With r2SCAN+rVV10//rev-vdW-DF2, we obtain for Co/Si-terminated CoSi2(110): SiCl3OC(CH3)(CHC(CH3)(O))* -> acac* + SiCl3* (acac: acetylacetonate) (remark: not checked against measurements; a lower, chelated state may have been missed) a ΔE of reaction with adsorbates at infinite separation of -0.52 eV.